First-principles data

DFT-PBEsol run on rhombohedral MgB2ZrO6 [R-3] finished: mass density = 3.928 g cm⁻³, nearest-neighbor distance averaged over all atoms = 1.529 Å, unit cell dimension a = 4.756 Å, cell length c = 15.09 Å, mean distance d_avg of the 6 nearest atoms from the Zr site = 2.105 Å
DFT-r2SCAN run on monoclinic Sc3InN4 [C2/c] finished: mass density = 5.388 g cm⁻³, nearest-neighbor distance averaged over all atoms = 2.232 Å, unit cell dimension a = 11.12 Å, unit-cell edge length b = 6.440 Å, cell length c = 5.580 Å, cell angle beta (conventional cell) = 109.4 degrees
DFT-PBEsol run on hexagonal W6AlSiC4 [P-6m2] finished: mass density = 13.78 g cm⁻³, nearest-neighbor distance averaged over all atoms = 2.219 Å, unit cell dimension a = 3.065 Å, cell length c = 17.86 Å, average distance from the W site to the atoms in its nearest-neighbour shell = 2.146 Å
DFT-PBEsol run on tetragonal Ba2NbSnO6 [P4/mmm] finished: mass density = 6.756 g cm⁻³, nearest-neighbor distance averaged over all atoms = 2.212 Å, unit cell dimension a = 4.148 Å, cell length c = 8.318 Å, mean distance d_avg of the 4 nearest atoms from the Nb site = 2.017 Å